DFT results

Q: What does PET-MAD-S 1.6 (machine-learned potential) give for B substituting for C in Si2GeC (space group P63mc) (1 in 8)?
A: The substitution energy E$_{sub}$ is -0.98 eV.

Task: estimate the DFT (PBE) result for aluminum on the zinc site in MgZnSn$_{2}$O$_{6}$ (space group R3) (substitution level 1/4) (remark: doubtful).
Answer: substitution energy E$_{sub}$ -2.30 eV

Q: What does PET-OMat-S (machine-learned potential) give for antimony on the silicon site in TiSi (space group Cmmm) (substitution level 1/16)?
A: The substitution energy E$_{sub}$ is 1.05 eV.

Q: What does SCAN give for bismuth on the tin site in SnSe$_{2}$ (space group I4$_{1}$/amd) (substitution level 1/8) (remark: doubtful: it includes the strain energy of another functional's geometry)?
A: The substitution energy E$_{sub}$ is 0.96 eV.

Task: estimate the DFT (PBE) result for Al substituting for Ge (next to 1 Ge and 3 Si) in GeSi2 (space group P1) (1 in 8) (remark: doubtful: it includes the strain energy of another functional's geometry).
Answer: substitution energy E$_{sub}$ 0.56 eV

Task: estimate the DFT (PBE) result for thallium on the zinc site (site 1 of 3) in Zn$_{3}$InAlO$_{6}$ (space group R3m) (substitution level 1/12) (remark: doubtful: it includes the strain energy of another functional's geometry).
Answer: substitution energy E$_{sub}$ 2.56 eV

Q: What does SevenNet-l3i5 (machine-learned potential) give for lutetium on the barium site in tetragonal BaO$_{2}$ (space group I4/mmm) (substitution level 1/8)?
A: The substitution energy E$_{sub}$ is -1.52 eV.

Task: estimate the DFT (r2SCAN) result for germanium on the antimony site in AgSbO$_{3}$ (space group Fd$\bar{3}$m) (substitution level 1/8).
Answer: substitution energy E$_{sub}$ 1.10 eV

Task: estimate the DFT (PBE) result for nitrogen on the sulfur site (site 2 of 3) in Cd$_{2}$Zn$_{2}$S$_{3}$Se (space group P3m1) (substitution level 1/12).
Answer: substitution energy E$_{sub}$ 3.49 eV

Q: What does PET-OMAD-S (machine-learned potential) give for arsenic on the germanium site in Ge$_{3}$C$_{5}$ (space group P$\bar{4}$3m) (substitution level 1/24)?
A: The substitution energy E$_{sub}$ is 0.80 eV.

Task: estimate the DFT (PBE) result for gallium on the cadmium site (site 2 of 2) in Mg$_{2}$CdZnO$_{4}$ (space group Cm) (substitution level 1/4).
Answer: substitution energy E$_{sub}$ -0.59 eV

Q: What does DFT (LDA) give for bromine on the chlorine site in SiPCl (space group P1) (substitution level 1/10)?
A: The substitution energy E$_{sub}$ is 0.34 eV.

Task: estimate the SevenNet-0 (machine-learned potential) result for cobalt on the platinum site in BaPtSi$_{3}$ (space group I4mm) (substitution level 1/5).
Answer: substitution energy E$_{sub}$ 1.21 eV

Q: What does PBE+D3(BJ) give for Bi substituting for Se (site 3 of 3) in SnGeSSe3 (space group P3m1) (1 in 12)?
A: The substitution energy E$_{sub}$ is 0.15 eV.

Task: estimate the MACE-MPA-0 (machine-learned potential) result for V substituting for W in 2H-WS2 (space group P63/mmc) (1 in 8) (remark: doubtful: it includes the strain energy of another functional's geometry).
Answer: substitution energy E$_{sub}$ 0.24 eV

Q: What does PET-OMat-S (machine-learned potential) give for cadmium on the copper site in NaCu$_{2}$ (space group Fd$\bar{3}$m) (substitution level 1/16)?
A: The substitution energy E$_{sub}$ is -0.11 eV.